Simulation summary

compound & system & functional & remark & result \\
\hline
a-SiO$_{2}$ (4.1 OH/nm²) & tris(tert-butoxy)(hydroxy)silane adsorbed, lateral cell area: 1.45 nm² & transition-state theory on r2SCAN+rVV10 & not checked against measurements; one patch of a glass that a learned potential made; the slab has a lower form & activation energy for molecular desorption from the Arrhenius equation at 250 °C 1.45 eV; log10 of the prefactor of molecular desorption in s⁻¹ at 250 °C 19.8; lg(k$_{des}$/s⁻¹), molecular desorption, T = 150 °C 2.5; lg(k$_{des}$/s⁻¹), molecular desorption, T = 250 °C 5.8; lg(k$_{des}$/s⁻¹), molecular desorption, T = 350 °C 8.0; lg(k$_{des}$/s⁻¹), molecular desorption, T = 450 °C 9.6 \\
a-Si$_{3}$N$_{4}$ with 4.3 NH$_{2}$/nm² and 4.3 NH/nm² & HfCl4 adsorbed on a full inhibitor layer of benzoic acid (bound by PhCOOH + NH2* → C7H5O2* + NH3; 4.3 per nm²), less one molecule per cell,, lateral cell area: 1.16 nm² & transition-state theory on optB88-vdW//r2SCAN+rVV10 & not checked against measurements; one patch of a glass that a learned potential made; the slab has a lower form; with estimated vibrations & activation energy for molecular desorption from the Arrhenius equation at 250 °C 0.65 eV; lg(k$_{des}$/s⁻¹), molecular desorption, T = 150 °C 8.8; lg(k$_{des}$/s⁻¹), molecular desorption, T = 250 °C 10.3; lg(k$_{des}$/s⁻¹), molecular desorption, T = 350 °C 11.2 \\